{"formula": "InZn2Sc3", "sg": "P4/mmm", "xc": "DFT-LDA", "remark": "doubtful: it includes the strain energy of another functional's geometry", "formation enthalpy [eV per atom]": -0.43}